Simulation summary

We ran PBE0-D3(BJ) on gaseous Cu(hfac) (hfac: hexafluoroacetylacetonato) and found that its total dipole moment is 2.57 D, its energy of the highest occupied molecular orbital is -7.00 eV, its calculated ε_LUMO − ε_HOMO is 4.30 eV, its ZPE is 176.5 kJ/mol, its molar entropy under standard conditions of pressure, 298 K is 475 J/(mol K) and its harmonic wavenumber of the most intense infrared absorption is 1197 1/cm. We ran r2SCAN+rVV10 on the reaction OH* + BuSH → SBu* + H2O (BuSH = butanethiol) on a-InGaZnO4 (6.9 OH/nm²) (surface cell area 1.16 nm²) (remark: one patch of a glass that a learned potential made; the slab has a lower form) and found that its Bader charge of the reacting O atom at the transition state is -1.22 e, its Bader charge of the reacting S atom at the transition state is -0.52 e and its Bader charge of the reacting H atom at the transition state is 0.50 e. When an inhibitor layer of (dimethylamino)trimethylsilane (bound by SiMe3(NMe2) → SiC5H14N* + ½ H2) on Ru(0001) (clean surface) (supercell area 1.57 nm², surface density 0.6 molecules per nm²) is calculated with r2SCAN+rVV10, the surface work function is 4.13 eV. We ran RPBE + defect scattering theory on Rh2Si in Pnma (remark: not checked against measurements; this defect holds the excess only below a site fraction of about 3e-06 at 400 °C) and found that its ρ0 per at.% excess Si (dilute limit, Rh vacancy, Wyckoff position 4c, nearest neighbour Si at 2.47 Å) is 101 μΩ-cm. We ran r2SCAN+rVV10 on hexagonal wurtzite GaN with compensating cation and N vacancies at sublattice site fractions of 2.08% and 2.08% respectively (unstressed, Ga47N47 simulation cell, polarization switching of 48 f.u. along the lowest unconstrained path identified) and found that its V‡ per cation site is 23.34 Å³, its c/a ratio at the transition state is 1.647 and its calculated Eg (at the transition state) is 1.1 eV. We ran HSE06-D3(BJ)//r2SCAN+rVV10 on the reaction MoCl5 → MoCl4* + Cl* at a full inhibitor layer of butanethiol (bound by BuSH + OH* → C4H9S* + H2O; 4.1 per nm²) on amorphous WO3, OH coverage 4.1 nm⁻² (native WOx model) (surface cell area 1.46 nm²) (remark: not checked against measurements; from a constrained structure, not a true saddle; one patch of a glass that a learned potential made) and found that its transition-state energy relative to the separated reactants is -1.12 eV and its shift of the transition-state energy by the inhibitor, inhibited less uninhibited surface, each at its best site is -0.17 eV. We ran one-shot HSE06 on r2SCAN+rVV10 orbitals and geometries on a free-standing (110) film of 6 cation layers cut from tetragonal (P42/nmc) ZrO2 (indexed on a 3.6 × 3.6 × 5.2 Å cell, with 1 × (O replaced by NH) on each face per 26 Å² cell) (remark: this method missed its lab check; it may have no barrier to the lower form; sensitive to the arrangement of H; only metastable; the k-mesh can miss a band edge) and found that its ionization energy from the bulk VBM averaged over both surfaces is 7.86 eV. When the band of the Mo-N stretch of NH bonded to Mo and Si (mixed with the Si-N stretch of NH bonded to Mo and Si; one mode per cell) at the reacting site after the step N-H* + MoO2Cl2 → N-MoO2Cl* + HCl on Si(100)-(2×1) with coadsorbed NH2 and H (one pair per dimer, all NH2 along one edge of the dimer row) (1.2 nm² surface cell) is calculated with r2SCAN+rVV10 (remark: the product may have lower forms), the ω_harm is 847 1/cm. When a vacant silicon site in α-quartz silicon dioxide (charge -1, spin 1/2, about C1 symmetry, nucleus: O with 1 Si at 1.64 Å, with the most spin) is calculated with DFT-HSE06 (remark: this charge is never the stable one), the site-projected net spin of p character (PAW sphere) is 0.704 electrons. We ran r2SCAN-D4//ωB97X-D3(BJ) on the gas-phase oxidative addition Rh(MeCp) + HI → RhH(MeCp)I (remark: the same calculation in ωB97M-V missed its lab check on transition metals' reaction enthalpies) and found that its heat of reaction ΔH at 298 K is -279.3 kJ/mol. We ran ωB97M-V//ωB97X-D3(BJ) on gaseous GaF3(thf) (name: trifluoro(tetrahydrofuran)gallium) (remark: not checked against measurements) and found that its vertical ionization energy is 11.67 eV, its adiabatic ionization energy (cation is a weakly bound complex of fragments) is 10.32 eV, its adiabatic EA with the anion optimized to a complex of weakly interacting fragments is 0.81 eV and its VDE of the anion (dissociated into weakly bound fragments) is 3.62 eV. When a Cl atom (in C2H6ClSi; bonded to Si, and to Rh of the surface) of reacted SiMe2Cl2 (split into C2H6ClSi (on Rh) and Cl (on Rh)) on bare Rh(111) slab (adsorbed at an areal density of 1.01/nm²) is calculated with r2SCAN+rVV10 (remark: other products may be lower), the d(Cl–Si) is 2.22 angstrom, the Cl–Rh bond length to the surface is 2.43 angstrom and the z coordinate relative to the highest non-hydrogen atom of the slab without adsorbate is 2.5 angstrom. When atomic O adsorbed on hydroxylated α-Al2O3(1-102), with 4.1 terminal OH and 4.1 bridging OH per nm² (areal density of adsorbates: 0.82 nm⁻²) is calculated with ωB97M-V//r2SCAN+rVV10 (remark: not checked against measurements; a bond of the surface opens), the E_slab+ads − E_slab − E_ads,free is -2.42 eV and the binding energy relative to ½ O2 (negative = more stable than ½ O2) is 0.25 eV. When perovskite SrTiO3:Ba (3 Ba_Sr per 4 f.u.) (lowest arrangement found, (001) film at +1% biaxial strain, space group Pmm2, pseudocubic axes a ≤ b) is calculated with DFT (LDA) (remark: not checked against measurements; for one orientation of the dopants; omits the quantum motion that keeps real SrTiO3 non-polar; includes local shifts around the defects), the average polar displacement of Ti along a is 0.102 angstrom, the mean polar off-centring of titanium along the b axis is 0.102 angstrom and the average polar displacement of Ti along c is 0.000 angstrom. When the Si knock-on in silicon nitride (β-Si3N4 lattice, 182 atoms, T = 0 K, one run, 56.3 eV primary knock-on atom with 4 bonds to N, launched along [-0.11 -0.13 0.24 1] at 23° to the vector to a bonded neighbour, aimed to miss the N atom 1.6 Å ahead by 0.7 Å) is calculated with RPBE on r2SCAN geometries (remark: not checked against measurements), the E_stored (relaxed defect configuration) is 9.69 eV. We ran HSE06 on r2SCAN geometries on a Ga atom (bonded to 4 O; 3.74 Å from the defect) at an O vacancy holding two H (charge 0; as two H on metals; the missing O was bonded to 1 In and 2 Ga; nearest metals Ga at 1.8 Å, In at 2.1 Å, Ga at 2.5 Å, Zn at 3.3 Å and Ga at 3.4 Å) in amorphous indium gallium zinc oxide with an atomic ratio of In:Ga:Zn = 2:3:1 (remark: such values missed their lab check; a learned potential made the glass) and found that its NQCC C_Q for Ga-71 is 29.6 MHz. We ran r2SCAN+rVV10 on SiMe4 adsorbed on hydroxylated monoclinic HfO2(-111), with 2.3 terminal OH, 2.3 bridging OH and 2.3 H2O per nm² (adsorbed as the whole molecule, 0.76 per square nanometre) and found that its energy cost of deforming the surface to its adsorbed geometry is 0.05 eV, its adsorbate deformation energy is 0.03 eV, its interaction energy between the deformed adsorbate and the deformed surface is -0.63 eV and its change in nonlocal dispersion energy on adsorption is -0.36 eV. We ran DFT-r2SCAN on the 180° polarization domain wall on (11-20) in wurtzite-structure SiC ({11-20} inversion domain boundary, biaxially strained by +4% in the plane normal to [0001]) (remark: not checked against measurements) and found that its domain wall formation energy per unit area is 428.3 mJ/m², its Ea for one-step motion of the whole domain wall, per unit area is 505.3 mJ/m² and its polarization jump across the domain wall is 353.0 μC/cm². When a copper interstitial defect in c-boron nitride (in the q = -1 charge state) is calculated with HSE06 (partly with r2SCAN force constants) + T-matrix (remark: not checked against measurements; the defect's scattering is probably a little low; a weak resonance can come from the cell's size; from a small supercell, whose images affect the defect strongly), the resonant frequency of phonon–defect scattering is 5.3 THz. When V_O near the interface of SiO2 on Si0.75Ge0.25(001), Si0.75Ge0.25 lattice-matched in plane to Si (interface 2, 0.7 Å into a-SiO2, site CN = 2 (Si), εF at VBM of Si0.75Ge0.25, μ set by the O2 molecule) is calculated with DFT-r2SCAN (remark: one site in one model; not checked against measurements), the ΔHf (q = +2) is 8.19 eV, the ΔHf (q = +1) is 7.73 eV and the ΔHf (q = 0) is 5.72 eV. When the decomposition step of surface-bound cyclic CH2CH2CH2CH2CH2CH to cyclic CH2CH2CH2CH2CHCH plus adsorbed H on Mo(111) is calculated with harmonic transition-state theory on r2SCAN+rVV10//rev-vdW-DF2 (remark: the same calculation in rev-vdW-DF2 missed its lab check on barriers), the lg(k_fwd/s⁻¹) at 200 °C is 10.0, the lg(k_fwd/s⁻¹) at 300 °C is 10.5, the lg(k_fwd/s⁻¹) at 400 °C is 11.0 and the base-10 logarithm of the per-site reverse rate constant in s⁻¹ at 300 °C and unit coverages is 5.1. When an O atom (bonded to 4 In; 2.79 Å from the defect) at an O vacancy holding one H (charge +1; as H on metal; the missing O was bonded to 3 In and 1 Zn; nearest metals In at 2.0 Å, Zn at 2.5 Å, In at 2.6 Å, In at 2.8 Å and In at 3.0 Å) in amorphous In-Zn oxide (In:Zn = 5:1) is calculated with DFT-r2SCAN (remark: not checked against measurements; a learned potential made the glass; without the cell's charged background, about 0.2 eV higher per unit of positive charge; with the core hole its sign may differ), the initial-state O 1s core-level binding energy shift relative to the O average in the defect-free film is 0.53 eV and the defect-induced initial-state shift in the O 1s binding energy of the same atom is 0.32 eV. When breakdown of AlH2(CH2CHCH2) already adsorbed on Al/Co-terminated CoAl(110) into AlH2* and CH2CHCH2* is calculated with rev-vdW-DF2 (remark: this method puts whole depositions too far uphill), the ΔEr (each adsorbed species calculated separately) is -0.23 eV. We ran DFT-r2SCAN on an O atom (bonded to 2 Si at 1.62 to 1.64 Å with an angle of 130°; 4.7 Å into the amorphous SiO2 from the electrode's outer plane) in a stack of amorphous SiO2 layer between (110)-oriented tungsten electrodes with an additional 1.8 oxygen atoms per square nanometre (remark: one small model of the interface; the stack has a lower, rebuilt form) and found that its ground-state Bader charge of O is -1.68 e and its screening charge (electrons gained) on the core-hole atom in bands within roughly 1 eV of EF is 0.00.